{"formula": "TaPt", "sg": "R-3m", "xc": "r2SCAN", "calculated bandgap energy [eV]": 0.0, "experiment": "TaPt (phase not stated): band gap = 0 eV (a metal, no gap)"}
{"formula": "BrTeY", "sg": "Pmmn", "case": "+1% isotropic strain within the (001) plane", "xc": "HSE06+D3", "calculated bandgap energy [eV]": 2.1}